Formula & Space group & System & Functional & Remark & Result & experiment \\
\hline
Ag2AuSn & Fm-3m & - & GGA-PBE & - & electronic density of states near the Fermi level (within about 0.2 eV) 0.295 states/eV per atom; mean magnitude of the group velocity on the Fermi surface 10.78 10⁵ m/s & - \\
Tl5Sb4Bi & I-4m2 & - & GGA-PBEsol & - & electronic density of states near the Fermi level (within about 0.2 eV) 0.212 states/eV per atom & - \\
RuPt & R-3m & (0001) biaxial strain, ε∥ = +1%, ε⊥ = 0 & TPSS & - & electronic density of states near the Fermi level (within about 0.2 eV) 1.432 states/eV per atom; mean magnitude of the group velocity on the Fermi surface 4.323 10⁵ m/s; strain energy per atom 6.237 meV atom⁻¹; mean in-plane stress (negative in compression) 6.860 GPa & - \\
FeCo & R-3m & on the lattice of IrCo & LDA (VWN) & - & electronic density of states near the Fermi level (within about 0.2 eV) 1.253 states/eV per atom; mean magnitude of the group velocity on the Fermi surface 2.677 10⁵ m/s; degree of spin polarisation around EF -71.58 %; maximum local spin moment 2.614 μB & unstrained FeCo (CuZn type, Pm-3m): ordered moment = 3 μB (for Fe, ordered state) \\
SbAs7 & Pm & +0.5% biaxial strain in the (100) plane & DFT-LDA & doubtful & electronic density of states near the Fermi level (within about 0.2 eV) 0.104 states/eV per atom & - \\
TaOS & Pmn2_1 & - & GGA-PBE & - & electronic density of states near the Fermi level (within about 0.2 eV) 0.435 states/eV per atom & - \\
La2Pd3IrGe4 & P4mm & - & GGA-PBE & - & electronic density of states near the Fermi level (within about 0.2 eV) 0.591 states/eV per atom & - \\
Cu3Zn2Al5 & Cm & uniaxial strain ε = -2.4% along [001] & DFT-LDA & - & electronic density of states near the Fermi level (within about 0.2 eV) 0.224 states/eV per atom; strain energy per atom 2.707 meV atom⁻¹; uniaxial normal stress (compression negative) -2.958 GPa & - \\
bismuth dioxide (BiO2) & P4_2/mnm & - & LDA (VWN) & - & electronic density of states near the Fermi level (within about 0.2 eV) 0.384 states/eV per atom & - \\
MoVS4 & P-6m2 & -2.4% isotropic strain within the (0001) plane & optB88-vdW & - & electronic density of states near the Fermi level (within about 0.2 eV) 0.377 states/eV per atom; degree of spin polarisation around EF -20.44 %; maximum local spin moment 0.538 μB & - \\
NbZrN2 & P3m1 & +2.25% shear, axes [0001] and [1-100] & GGA-PBEsol & - & electronic density of states near the Fermi level (within about 0.2 eV) 0.706 states/eV per atom; mean magnitude of the group velocity on the Fermi surface 2.897 10⁵ m/s; strain energy per atom 0.809 meV atom⁻¹; τ 0.876 GPa & - \\
CoNi2Si6 & Immm & - & DFT-LDA & - & electronic density of states near the Fermi level (within about 0.2 eV) 0.138 states/eV per atom & - \\
WTi3Si4 & Pmm2 & external pressure of 6 GPa & DFT-LDA & - & electronic density of states near the Fermi level (within about 0.2 eV) 0.493 states/eV per atom & - \\
TiMoCu2 & P4mm & - & GGA-PBE & - & electronic density of states near the Fermi level (within about 0.2 eV) 1.034 states/eV per atom; mean magnitude of the group velocity on the Fermi surface 2.163 10⁵ m/s & - \\
Ni2CuSn & F-43m & external pressure of 1.5 GPa & r²SCAN & - & electronic density of states near the Fermi level (within about 0.2 eV) 0.526 states/eV per atom; mean magnitude of the group velocity on the Fermi surface 6.508 10⁵ m/s & - \\
SnSi2 & I4/mmm & - & GGA-PBE & - & electronic density of states near the Fermi level (within about 0.2 eV) 0.485 states/eV per atom; mean magnitude of the group velocity on the Fermi surface 11.94 10⁵ m/s & - \\
NiSe & - & sheet & DFT-LDA & - & electronic density of states near the Fermi level (within about 0.2 eV) 1.692 states/eV per atom & - \\
Pd2In3 & P-3m1 & using the Ni2In3 cell parameters & r²SCAN & - & electronic density of states near the Fermi level (within about 0.2 eV) 0.245 states/eV per atom & - \\
Pb3GeSn2 & Imm2 & - & r²SCAN & - & electronic density of states near the Fermi level (within about 0.2 eV) 0.204 states/eV per atom & - \\
dinickel germanide (Ni2Ge) & P6_3/mmc & - & GGA-PBE & - & electronic density of states near the Fermi level (within about 0.2 eV) 0.635 states/eV per atom & - \\
Pb2TiTaO6 & P4/mmm & uniaxial strain ε = +0.5% along [100] & DFT-LDA & - & electronic density of states near the Fermi level (within about 0.2 eV) 0.295 states/eV per atom & - \\
ScSbSe2Te & R3m & +0.8% isotropic strain within the (0001) plane & DFT-LDA & doubtful & electronic density of states near the Fermi level (within about 0.2 eV) 0.115 states/eV per atom & - \\
Ru3Cu & Pmm2 & - & GGA-PBEsol & - & electronic density of states near the Fermi level (within about 0.2 eV) 1.195 states/eV per atom; mean magnitude of the group velocity on the Fermi surface 2.877 10⁵ m/s; Voigt–Reuss–Hill shear modulus 120.4 GPa; Hill-averaged Young's modulus 318.0 GPa; Hill-averaged Poisson ratio 0.321; speed of sound (longitudinal, polycrystalline) 6.234 km/s & - \\
RuNi & R-3m & +1% isotropic strain within the (0001) plane & GGA-PBE & - & electronic density of states near the Fermi level (within about 0.2 eV) 1.431 states/eV per atom; strain energy per atom 3.979 meV atom⁻¹; mean in-plane stress (negative in compression) 5.213 GPa & - \\
NiCu3Al4 & Pmmm & uniaxial strain ε = +3.6% along [100] & GGA-PBE & doubtful: the k-mesh, or the interpolation on it, may be too coarse & electronic density of states near the Fermi level (within about 0.2 eV) 0.205 states/eV per atom & - \\
WSiC2 & P6_3mc & uniaxial strain ε = -3% along [0001] & GGA-PBEsol & - & electronic density of states near the Fermi level (within about 0.2 eV) 0.473 states/eV per atom & - \\
HfTa2Nb2Ge5 & R3m & - & SCAN & - & electronic density of states near the Fermi level (within about 0.2 eV) 0.483 states/eV per atom & - \\
Ge2SbGaTe5 & P3m1 & (0001) biaxial strain, ε∥ = +2%, ε⊥ = 0 & rev-vdW-DF2 & doubtful & electronic density of states near the Fermi level (within about 0.2 eV) 0.288 states/eV per atom & - \\
TaWC2 & P4/mmm & - & r²SCAN & - & electronic density of states near the Fermi level (within about 0.2 eV) 0.385 states/eV per atom; mean magnitude of the group velocity on the Fermi surface 8.690 10⁵ m/s & - \\
Ni3Au3Sn2 & Pm & using the Ni3Cu3Sn2 cell parameters & r²SCAN & - & electronic density of states near the Fermi level (within about 0.2 eV) 0.400 states/eV per atom & - \\
Bi2TiAlO6 & P4/mmm & - & revPBE & - & electronic density of states near the Fermi level (within about 0.2 eV) 0.296 states/eV per atom & - \\
alpha-Ti & P63/mmc & -1.6% biaxial strain in the (0001) plane & vdW-DF-C09 & - & electronic density of states near the Fermi level (within about 0.2 eV) 1.033 states/eV per atom; mean magnitude of the group velocity on the Fermi surface 2.805 10⁵ m/s; strain energy per atom 6.296 meV atom⁻¹; mean in-plane stress (negative in compression) -3.820 GPa & - \\